With r2SCAN+rVV10, we obtain for the originally bare (1-102) face of alpha-Al2O3 with 1.6 oxygen atoms removed per square nanometer and 2 Cl put in place of each (periodic surface cell, 1.22 nm² in area) (remark: a rebuilt layer, which a real surface needn't reach) a ⟨q_Bader⟩ before modification, surface Al sites taking up 1 added Cl of 2.58 e, an avg. Bader partial charge, surface Al carrying 1 added Cl, after modification of 2.56 e, a mean d(Al–O) of intact back bonds, pre-modification, surface Al receiving 1 added Cl of 1.871 Å and a post-modification average Al–O back-bond distance (unbroken bonds) at surface Al sites with 1 added Cl of 1.874 Å.